According to harmonic transition-state theory on RPBE//rev-vdW-DF2, the reaction Ru(CH2CHCHCH2)(PhEt)* → Ru(PhEt)* + CH2CHCHCH2* on Ru(0001) precovered with 1.3 PhEt per nm² (1.59 nm² cell, PhEt: ethylbenzene) (remark: the barrier may be far too high, as the path may not begin at the reactant's lowest pose; DFT didn't follow the whole path; may be too fast, as any rise to the separated fragments isn't counted) has a log10 of the reaction probability per collision from the gas (300 °C, if the layer doesn't block it) of -20.3. According to harmonic transition-state theory on r2SCAN+rVV10//rev-vdW-DF2, the reaction Si3H8* → SiH3SiHSiH3* + H* on Si-terminated Mo3Si(110) precovered with 17.0 O per nm² (1.35 nm² cell) (remark: the same calculation in rev-vdW-DF2 missed its lab check on clean surfaces' barriers; the layer has a lower arrangement that the search missed; the saddle has no imaginary mode on a rigid slab; the surface itself rearranges; counts from the reactant's rearranged layer; the top may be too high, as its layer is in a higher form than the reactant's; the search may have missed a lower arrangement of the layer; may include a further rebuilding of the surface; may be too fast, as any rise to the separated fragments isn't counted) has a log10 of the reaction probability per collision from the gas (300 °C, if the layer doesn't block it) of -11.6. At the harmonic transition-state theory on optB88-vdW//rev-vdW-DF2 level, the reaction AlCl3* → AlCl2* + Cl* on Al-terminated Al3Ta(110) precovered with 15.1 F per nm² (1.4 nm² cell) (remark: the same calculation in rev-vdW-DF2 missed its lab check on clean surfaces' barriers; the surface itself rearranges; counts from the reactant's rearranged layer; the search may have missed a lower arrangement of the layer; may include a further rebuilding of the surface; any barrier to entering the layer is left out; may be too fast, as any rise to the separated fragments isn't counted) shows a log10 of the reaction probability per collision from the gas (300 °C, if the layer doesn't block it) of 0.0. At the harmonic transition-state theory on rev-vdW-DF2 level, the reaction Ni(tmeda)Cl2* → Ni(CH3N(CH2)CH2CH2N(CH3)CH3)Cl2* + H* on Ni/Si-terminated NiSi(111) precovered with 2.6 H per nm² (1.54 nm² cell, tmeda: tetramethylethylenediamine) (remark: this method missed its lab check on clean surfaces' barriers; only an estimate, as no saddle converged; may be too fast, as any rise to the separated fragments isn't counted) shows a log10 of the reaction probability per collision from the gas (300 °C, if the layer doesn't block it) of -6.7.